{"compound": "Si–O scission by H3PO4(aq) + H3O⁺(aq) in borosilicate glass modeled as the Si(OH)3–OB(OH)2 cluster", "system": "3 extra explicit H2O, [preassociated etchant] = 1 M, associative mechanism", "method": "LC-ωPBE-D3(BJ)/SMD//B3LYP-D4", "remark": "this method missed its lab check", "Gibbs free energy of association of the separated reactants into the reactant complex at 25 °C [kJ mol⁻¹]": 30.9, "Gibbs free energy of the first transition state (Si-O bond formation) relative to the separated reactants at 25 °C [kJ mol⁻¹]": 62.9, "free energy of intermediate 1 (adduct) at 25 °C with respect to the separated reactants [kJ mol⁻¹]": 46.4, "Gibbs free energy of the second transition state (H transfer) relative to the separated reactants at 25 °C [kJ mol⁻¹]": 65.5, "G(INT2, adduct) − G(separated reactants) at 25 °C [kJ mol⁻¹]": 60.2, "Gibbs free energy of TS3 (Si-O bond cleavage) relative to the separated reactants at 25 °C [kJ mol⁻¹]": 65.3}
{"compound": "single In adatom on the Al(100) surface", "method": "transition-state theory on RPBE with r²SCAN+rVV10's prefactor", "remark": "the same calculation in r2SCAN+rVV10 missed its lab check on barriers", "site-to-site jump frequency per path along the easiest direction at 25 °C [s⁻¹]": 2.1e+08, "site-to-site jump frequency per path along the easiest direction at 100 °C [s⁻¹]": 1.3e+09, "site-to-site jump frequency per path along the easiest direction at 250 °C [s⁻¹]": 1e+10, "site-to-site jump frequency per path along the easiest direction at 400 °C [s⁻¹]": 3.3e+10}
{"compound": "hydrolytic cleavage of the Si-O bond in aqueous Si(CH3)F2-OSiH3 (a cluster representing a low-k OSG dielectric)", "system": "+3 explicit H2O, pure H2O, associative, not the lowest path found", "method": "PBE0-D3(BJ)/SMD//B3LYP-D4", "remark": "this method missed its lab check", "free energy of activation ΔG_act (25 °C, max. rise from reactants or any prior minimum) [kJ mol⁻¹]": 72.7}
{"compound": "baddeleyite (ZrO2)", "system": "Fe interstitial, defect charge +3, spin magnetic moment 3 μB", "method": "r²SCAN + T-matrix", "remark": "not checked against measurements; the defect's scattering is probably a little low; a charged defect's resonance can depend on the cell's size; leaves out scattering by the defect's spin or reorientation; the host's anharmonic force constants fit less well than usual", "lowest phonon scattering resonance frequency (sharp or broad) from phase-shift analysis [THz]": 3.2}